Simulation summary

compound & symmetry & system & functional & remark & result \\
\hline
diamond cubic Si & Fd-3m, No. 227 & gold–tellurium complex (Au_Si–Te_Si), charge +1, spin 1, about C3v symmetry, nucleus: Si with 4 Si at 2.32 to 2.36 Å, 3.69 Å from the atom with the most spin, mean of 3 alike & DD-PBE0 on HSE06 geometries & the ground state is unsure & atomic spin population (Voronoi partitioning) 0.010 electrons \\
Q³ α-cristobalite SiO₂(101) surface (4.9 SiOH nm⁻²) & - & band of the Si-O stretch of OH bonded to Si (mixed with the motion of the slab's own bonds; bend of OH bonded to Hf and Si; 5 modes per cell) at the reacting site after the step O-H* + Hf(OMe)4 → O-Hf(OMe)3* + MeOH, supercell cross-section 1.6 nm² & GGA-PBEsol & not checked against measurements; the product may have lower forms; rough, from few k-points & infrared intensity per cell, sum of the two in-plane polarizations 470 km/mol \\
NiSi2 & Fm-3m & interstitial Mo & optB86b-vdW on r2SCAN geometries & not checked against measurements & solution energy of Mo relative to bulk Mo 0.10 eV \\
one B atom on free-standing monolayer 1H-WS2 with one S vacancy in the upper face & - & - & HSE06-D3(BJ) on r2SCAN+rVV10 geometries & r2SCAN+rVV10 missed the one such barrier measured; bonds of the sheet break open; only between two bound sites, not for getting free; partly strain, at r2SCAN+rVV10's lattice constant & barrier to pass through the sheet from where it lands, from above 2.93 eV; permeation barrier from below, referenced to the landing site 0.82 eV \\
Ru2Al3 & I4/mmm & free-standing 2.14 nm thick (001) film, 15 atomic layers, both faces Al-terminated and cut 1.26 Å above the next Ru layer, 300 K, current along [010] & PBEsol + non-self-consistent spin-orbit coupling on rescaled r2SCAN geometries & not checked against measurements & conductance per unit width in the ballistic limit (Fermi energy shifted by -0.2 eV) 15.9 G₀/nm; conductance per unit width in the ballistic limit (Fermi energy shifted by -0.1 eV) 14.4 G₀/nm; conductance per unit width in the ballistic limit (Fermi energy shifted by +0.1 eV) 12.7 G₀/nm; conductance per unit width in the ballistic limit (Fermi energy shifted by +0.2 eV) 11.9 G₀/nm \\
N out-diffusion at Sc-terminated ScSi(010) & - & c shortest, b longest, most weakly held atom of an adsorbed N layer, 5.2 atoms per nm² (3 per cell), remainder left on the surface, deeper minimum (2.15–4.3 Å) to shallower minimum (≤ 2.15 Å), both lowest-energy sites & rev-vdW-DF2 & not checked against measurements & ZPE-uncorrected overall barrier 1.26 eV; zero-point energy correction to the barrier -0.01 eV; frequency factor at 300 °C 6e+12 s⁻¹ \\
perovskite BaTiO₃ with 2 Ba replaced by Nd and 2 Ti by Al in a supercell of 8 formula units & - & stress-free SQS, one configuration, sp. gr. Cm, pseudocubic c ≥ b ≥ a & GGA-PBEsol & not checked against measurements & lattice parameter a 3.916 Å; b-axis length 3.931 Å; length of lattice vector c 3.931 Å; V per formula unit 60.52 Å³; mean interoctahedral B–X–B bond angle 174.8 °; maximum deviation of the cell angles from 90° 0.1 ° \\
diamond-cubic Ge & Fd-3m & Te on Ge's site, neutral, 1e20 defects/cm³ & r2SCAN + T-matrix and Boltzmann transport & this method missed its lab check; sensitive to a small gap between the defect's levels & average rate of phonon scattering by defects at 0.5 THz 0.075 ns⁻¹; average rate of phonon scattering by defects at 1 THz 1.3 ns⁻¹; average rate of phonon scattering by defects at 1.5 THz 13 ns⁻¹; average rate of phonon scattering by defects at 2 THz 76 ns⁻¹; average rate of phonon scattering by defects at 3 THz 37 ns⁻¹; average rate of phonon scattering by defects at 4 THz 26 ns⁻¹ \\
reaction Al(N(CH3)2)2* → Al(N(CH3)2)* + N(CH3)2* on Al/Cu-terminated θ-CuAl2(101) & - & - & rev-vdW-DF2 & the surface itself rearranges & TS Al···N distance (bond cleavage) 2.91 Å; magnitude of the TS imaginary frequency with the slab atoms held fixed 56 cm^-1; Bader charge on the adsorbate in the transition state (net) -0.62 e; zero-point energy contribution to the forward activation barrier -0.04 eV \\
(0001) face of β-Si₃N₄ bearing 6.0 NH₂ and 6.0 NH per 100 Å² & - & reaction N-H* + PO(OMe)3 → N-PO(OMe)2* + MeOH (first ligand exchange), slab area 1.50 nm² per cell & HSE06-D3(BJ)//r2SCAN+rVV10 with a CCSD(T) cluster correction & not checked against measurements & pre-reaction adsorption energy (negative = energetically favorable) -0.68 eV; E_rxn (non-interacting reactants to non-interacting products) -0.35 eV; reaction energy ΔEr before product desorption, referenced to the separated reactants -0.73 eV; desorption energy of the gas-phase product 0.38 eV \\
clean (111) facet of bixbyite-structured In₂O₃ & - & F atom (bonded to 3 In of the surface) of reacted ClF3 (split into ClF2 (on In and O) and F (on In)), coverage 0.56 × 10¹⁴ cm⁻² & PBEsol ΔSCF on r2SCAN+rVV10 geometries & not checked against measurements; other products may be lower & F 1s CLS relative to gas-phase ClF₃ (F bonded to Cl, averaged over 3 atoms) -3.60 eV \\
W on Ga's site with added H near the interface of amorphous Al2O3 on β-Ga2O3(-201) & - & 0.3 Å into the β-Ga2O3 from interface 1 & TASK & one site in one model; includes a wider rearrangement of the stack; its depth differs with its charge; not checked against measurements & ε(0/-2) above the β-Ga₂O₃ valence band maximum 3.80 eV; ε(-2/-3) above the β-Ga₂O₃ valence band maximum 4.04 eV \\
RhCl(PF₃)₂* → RhCl(PF₃)* + PF₃* on Rh(100) & - & - & r2SCAN+rVV10//rev-vdW-DF2 & the same calculation in rev-vdW-DF2 missed its lab check; a bond is so stretched that an adsorbate may be little more than its pieces; it probably has a faster way to split & transition-state energy relative to the adsorbed reactant 0.07 eV \\
HF₂⁻ attack on Si(OH)₃-OH in aqueous solution with Si–O bond cleavage & - & associative attack at 1 molar etchant, with 2 more water molecules included explicitly & DLPNO-CCSD(T)/CBS//B3LYP-D4 plus ωB97M-V/SMD solvation & this method missed its lab check; the change with temperature is unreliable & log10 k (Eyring, per bond, k in s⁻¹, 80 °C, 1 M etchant) 5.0 \\
clean (10-10)-oriented GaN surface & - & surface Ga atom (bonded to 3 N, and to N of the adsorbate; level with the adsorbate-free surface's top heavy atom; Ga-N 1.86 to 1.96 Å, Ga-adsorbate N 2.01 Å) beside intact adsorbed Sn(NMe2)4, coverage 1.01 × 10¹⁴ cm⁻² & HSE06 ΔSCF on r2SCAN+rVV10 geometries & its lab check passed, but had no case like this; its calibration, in a metal, may not carry over & Ga 2p3/2 binding energy (referenced to the vacuum level of the adsorbate-free surface, calibrated to one measured line) 1121.53 eV \\
non-crystalline In–Ga–Zn oxide with [In]:[Ga]:[Zn] = 1:2:1 & - & O atom (bonded to 1 In and 2 Ga; to 2 Ga without the defect; 3.12 Å from the defect) at an O vacancy (charge +2; the missing O was bonded to 1 In and 2 Zn; nearest metals Zn at 2.0 Å, In at 2.0 Å, Zn at 2.1 Å, Ga at 3.5 Å and In at 3.7 Å) & r²SCAN & such values missed their lab check; a learned potential made the glass; includes a lasting rearrangement of the glass & ¹⁷O quadrupole coupling constant (C_Q) 4.63 MHz; η (EFG) 0.30 \\